DFT results

Formula & Space group & Case & Theory & E$_{vac}$ − E$_{VBM}$ [eV] \\
\hline
Ba1 Li2 Sb2 Sr1(11$\bar{2}$0) slab & P$\bar{3}$m1 & 12.1 Å thick layer & TASK & 3.5 \\
TlMnCl3 & Pnma & (010) surface, 7.5 Å film & r2SCAN & 6.3 \\